Computed values

* layer of atomically adsorbed O on the Sc-terminated ScSi(010) face, axes c < a < b, 10.3 O atoms/nm²: RPBE on rescaled rev-vdW-DF2 geometries (remark: the same calculation in rev-vdW-DF2 missed its lab check on pure metals; metastable, as a structure with a displaced host atom lies lower) average O adsorption energy referenced to gaseous H$_2$O less H$_2$, negative if exothermic -1.34 eV